Calculated properties

r²SCAN, from the optical spectrum run on I6Sb2Sc6Te (space group P-3m1) finished: plasma frequency ω_p of the free electrons = 2.77 eV
r²SCAN, from the optical spectrum run on GeMnSr8 (space group P4/nmm), wavelength: 555, thickness: 10 finished: plasma frequency ω_p of the free electrons = 1.29 eV
r²SCAN, from the optical spectrum run on TaNb (space group Pm-3m) finished: plasma frequency ω_p of the free electrons = 8.99 eV
r²SCAN, from the optical spectrum run on Nb4SiSb2 (space group I4/mcm) finished: plasma frequency ω_p of the free electrons = 3.12 eV
PBEsol, from the optical spectrum run on S5Sc4SiY2 (space group C2/m), wavelength: 555, thickness: 200 finished: plasma frequency ω_p of the free electrons = 4.74 eV
r²SCAN, from the optical spectrum run on AcLa2Po3 (space group P-3m1) finished: plasma frequency ω_p of the free electrons = 4.40 eV
r²SCAN, from the optical spectrum run on Cs3Ge (space group C2), wavelength: 555, thickness: 200 finished: plasma frequency ω_p of the free electrons = 1.69 eV
r²SCAN+rVV10, from the optical spectrum run on Cu3Ge2Li3Mg2Si (space group Imm2) finished: plasma frequency ω_p of the free electrons = 5.66 eV